Computed values

rev-vdW-DF2 run on the reaction Ta(NH2)F4* → Ta(NH2)F3* + F* on N-terminated ε-TaN(10-11) finished: d(Ta–F) at the transition state for the bond being cleaved = 2.70 Å, imaginary frequency of the transition state (magnitude, rigid slab) = 93 1/cm, Bader charge on the adsorbate in the transition state (net) = -0.78 e, zero-point vibrational energy correction to the forward reaction barrier = -0.02 eV